DFT results

Task: estimate the PBEsol result for CuTlTe2 [P-4m2].
Answer: theoretical band gap E_g 0.00 eV
As measured, CuTlTe2 (phase not stated) has a band gap of 0.9 eV.